Computed values

Within PET-MAD-S 1.6 (machine-learned potential), a 2D form of In4Ga2SeS5 is found to have a mixing energy relative to isostructural In2GaSe3 and In2GaS3 sheets of 0.778 meV per atom.